Computed values

Ca3CdBr8 (space group R-3m) by r2SCAN+rVV10 → average Ca Bader charge 1.55 e, average Cd Bader charge 1.09 e, average Br Bader charge -0.72 e
NbNi4Cu (space group F-43m) by r²SCAN → average Nb Bader charge 1.37 e, average Ni Bader charge -0.33 e, average Cu Bader charge -0.03 e
GeNTe (space group Cm) by r2SCAN+rVV10 → average Ge Bader charge 0.36 e, average N Bader charge -0.02 e, average Te Bader charge -0.34 e
Rh3Te2 (space group Cmcm) by r²SCAN → average Rh Bader charge -0.19 e, average Te Bader charge 0.28 e
Cs2CrP3O10 (space group P21/c) by r2SCAN+U → average Cs Bader charge 0.92 e, average Cr Bader charge 2.01 e, average P Bader charge 3.86 e, average O Bader charge -1.54 e
GdPd2Ga (space group Pnma) by r²SCAN → average Gd Bader charge 1.61 e, average Pd Bader charge -0.87 e, average Ga Bader charge 0.13 e
Ag2PbMnF8 (space group P2/m) by r2SCAN+U → average Ag Bader charge 0.85 e, average Pb Bader charge 1.64 e, average Mn Bader charge 2.24 e, average F Bader charge -0.70 e
La3RhGa3Sn2 (space group P-62m) by r²SCAN → average La Bader charge 1.39 e, average Rh Bader charge -1.10 e, average Ga Bader charge -0.21 e, average Sn Bader charge -1.20 e
CrFe11Si4 (space group R-3m) by r²SCAN → average Cr Bader charge 0.60 e, average Fe Bader charge 0.01 e, average Si Bader charge -0.17 e
MoTeS (space group R3m) by r2SCAN+rVV10 → average Mo Bader charge 1.00 e, average Te Bader charge -0.23 e, average S Bader charge -0.76 e
MgV3O4F4 (space group Pm) by r2SCAN+U → average Mg Bader charge 1.80 e, average V Bader charge 2.06 e, average O Bader charge -1.16 e, average F Bader charge -0.84 e
La2AuGa3 (space group Fmmm) by r²SCAN → average La Bader charge 1.54 e, average Au Bader charge -1.28 e, average Ga Bader charge -0.60 e